Simulation summary

compound	case	theory	remark	¹⁴N nuclear quadrupole coupling constant [MHz]	atomic spin population (Voronoi partitioning) [electrons]
2H-AlN	Ge<sub>Al</sub>-Zr<sub>Al</sub> pair, charge +1, spin 1/2, about Cs symmetry, nucleus: N with 1 Ge at 1.85 Å, 2 Al at 1.91 Å and 1 Zr at 2.24 Å, 2.24 Å from the atom with the most spin	DD-PBE0 on HSE06 geometries	this charge is never the stable one	1.97	0.051
wurtzite GaN	Re<sub>Ga</sub> center, charge +2, spin 1, about C3v symmetry, nucleus: N with 4 Ga at 1.93 to 1.96 Å, 4.95 Å from the atom with the most spin, mean of 3 alike	r²SCAN on HSE06 geometries	-	0.34	0.005